H-terminated Ge(001)-(2×1), reaction SiCl4(g) + H* → SiCl3* + HCl(g) (exchange with a surface group; the two bonds swap partners) at a surface Ge atom, periodic surface cell, 2.56 nm² by r2SCAN+rVV10 => length of the new Si-Ge bond in the product 2.37 Å